Computed values

ordered GaP0.2As0.2Sb0.6 (R3m, No. 160), +1.5% uniaxial strain parallel to [11-20] by PET-OMat-S (machine-learned potential) => lowest ω_opt(Γ) (< 0 if imaginary) 34.16 cm^-1